First-principles data

NEt3 adsorbed on Co(0001), with a full layer of H in fcc hollows, molecular adsorption, coverage 1.19 nm⁻² by r²SCAN+rVV10 (remark: not checked against measurements) → adsorption energy (negative if bound) -0.61 eV
the gas-phase reaction Co(CO)2(NO)(OH2) → Co(CO)2(NO) + H2O by ωB97M-V//PBE0-D3(BJ) (remark: this method missed its lab check; spin-contaminated) → bond dissociation enthalpy at 298 K 52.5 kJ/mol, Gibbs energy of reaction at 298 K and 1 bar 13 kJ/mol, Gibbs energy of reaction at 500 K and 1 bar -15 kJ/mol, Gibbs energy of reaction at 700 K and 1 bar -42 kJ/mol
HfO₂ on the Ga-terminated GaAs(001) surface, O atom (bonded to 2 Hf at 1.90 to 1.98 Å with an angle of 146°; 2.2 Å into the amorphous HfO2 from the interface) in a stack by HSE06 (remark: one small model of the interface) → intrinsic-atomic-orbital (IAO) charge of O (ground state) -0.70 e
α-cristobalite SiO₂(101) with a single-silanol density of 4.9 nm⁻², band of the antisymmetric N-C stretch of CH3 bonded to N (mixed with the rock of CH3 bonded to N; skeletal bend at Si bonded to C, two N and O; the lower in wavenumber of 2 such; one mode per cell) at the reacting site after the step O-H* + SiMe2(NMe2)2 → O-SiMe(NMe2)2* + CH4, computational cell 1.6 nm² in area by PBEsol (remark: not checked against measurements; the product may have lower forms) → infrared intensity (per cell, field normal to the surface) 3.0 km/mol
interstitial hydrogen in amorphous indium gallium zinc oxide (In:Ga:Zn = 3:1:2), average over sites by HSE06 (relaxed in HSE06) (remark: a learned potential made the glass; probably too shallow; leaves out levels buried in the valence band, so may be too shallow) → filled Kohn-Sham level of H relative to the conduction band minimum (charge -1) -1.88 eV
EtI adsorbed on TiN(111), with a full layer of O in the places of the next N, molecular adsorption, coverage 1.08 nm⁻² by rev-vdW-DF2 (remark: not checked against measurements; an idealized termination) → adsorption energy (negative if bound) -0.35 eV
clean Ru(0001) surface, bis(ethylcyclopentadienyl)ruthenium adsorbed on a full inhibitor layer of C6H6 (bound by C6H6 → C6H6*; 2.5 per nm²), 1.57 nm² of surface per supercell by optB88-vdW//r²SCAN+rVV10 (remark: not checked against measurements) → molecular adsorption energy (negative if bound) -0.95 eV
a-InGaZnO₄ at a low density of 4.75 g/cm³, Ga atom (bonded to 4 O; 2.46 Å from the defect) at interstitial H (charge -1; as a hydroxyl; nearest metals Ga at 2.5 Å, Zn at 2.7 Å, In at 2.8 Å, In at 3.1 Å and In at 3.1 Å) by LAK on r²SCAN geometries (remark: such values missed their lab check; a learned potential made the glass; metals trap two of the electrons, and in HSE06 such forms are almost never as stable as charge +1; includes a lasting rearrangement of the glass) → quadrupole coupling C_Q of ⁷¹Ga -19.5 MHz
bare amorphous Al2O3, surface O atom (bonded to 3 Al; 0.7 Å below the surface's top heavy atom) by r²SCAN+rVV10 (remark: one small patch, and a learned potential made the glass) → shortest bond length O-Al 1.70 Å, longest bond length O-Al 1.96 Å
Si(111), with one H on each top Si atom, etch step (*Si)3Si• + CF4(g) → (*Si)3SiF + CF3(g) (the dangling bond taking F from CF4), 1.15 nm² cell by r²SCAN+rVV10 (remark: its k-points omit Γ, so the gap may be too wide) → lowest unoccupied level of the slab (after the step, with any gaseous product gone, relative to vacuum) -3.83 eV
dissociation of gaseous CBr₂I⁺ into CBrI and Br⁺ by ωB97M-V//ωB97X-D3(BJ) (remark: not checked against measurements) → dissociation energy at 0 K 6.38 eV
decomposition of adsorbed Al(CH₂CHCH₂)(CH₃)₂ to adsorbed Al(CH₂CHCH₂)(CH₃) and adsorbed CH₃ on Al/Ir-terminated IrAl(110) by optB88-vdW//rev-vdW-DF2 (remark: this method puts whole depositions too far uphill) → reaction energy (each species adsorbed separately) -0.17 eV
polar α-In₂Se₃-type monolayer Ga₂Se₃ covered with a monolayer of BN, √7×√7 on √3×√3 cells, rotated by 11°, the polar layer strained to fit, the polar layer's dipole towards BN, which lies on its fourfold side by rev-vdW-DF2 with spin-orbit coupling (remark: not checked against measurements) → valence band maximum relative to the vacuum above (at 0.44 of the way from Γ to K in the supercell's folded zone) -4.979 eV, share of the valence band maximum on layer 1 from the bottom 100 %, share of the valence band maximum on layer 2 from the bottom 0.00 %, conduction band minimum relative to the vacuum above (at Γ in the supercell's folded zone) -4.107 eV, share of the conduction band minimum on layer 1 from the bottom 99 %, share of the conduction band minimum on layer 2 from the bottom 1 %
decomposition of adsorbed CH₃NCH to adsorbed CH₃N and adsorbed CH on Al/Sc-terminated Al₃Sc(111) by optB88-vdW//rev-vdW-DF2 (remark: the same calculation in rev-vdW-DF2 missed its lab check) → activation barrier from the adsorbed reactant 0.73 eV
gas-phase dissociative electron attachment e⁻ + SiEtF2 → SiEtF + F⁻ by CCSD(T)//ωB97X-D3(BJ) (remark: not checked against measurements) → thermochemical threshold energy at 0 K 1.85 eV
monoclinic ZrO₂ (P21/c) alloyed with Ce at 6.25% of the metal sites, coherent with the (001) plane of the polar phase at +1% biaxial strain, in its own most stable orientation, one SQS supercell (Zr₃₀Ce₂O₆₄) by PBEsol (remark: not checked against measurements) → energy relative to the polar Pca21 film -38.9 meV per formula unit